Y3MgN in No. 221, -1.5% (001) biaxial strain
functional: optB86b-vdW
theoretical band gap: 0.00 eV

Cs3PO2S2 in No. 44
functional: HSE06
theoretical band gap: 4.20 eV